CsAuO2 (No. 12)
functional: HLE17
remark: doubtful
electron effective mass: 2.31 electron masses

ScHfNbO6 (No. 163)
functional: GGA-PBEsol
remark: doubtful
electron effective mass: 1.48 electron masses

ScIn3S6 (No. 146)
functional: GGA-PBEsol
remark: doubtful: two programs disagree under PBEsol
electron effective mass: 0.18 electron masses

ScGaAlN3 (No. 44)
functional: GGA-PBEsol
electron effective mass: 0.48 electron masses

GeBiSe3 (No. 162)
functional: optPBE-vdW
electron effective mass: 0.11 electron masses

Cu2CoBr4 (I-42m)
functional: GGA-PBEsol
remark: doubtful: two programs disagree under PBEsol
electron effective mass: 6.74 electron masses

AcScSO6 (No. 149)
functional: GGA-PBEsol
electron effective mass: 0.54 electron masses

SrPb3S4 (No. 65)
functional: GGA-PBEsol
remark: doubtful
electron effective mass: 0.16 electron masses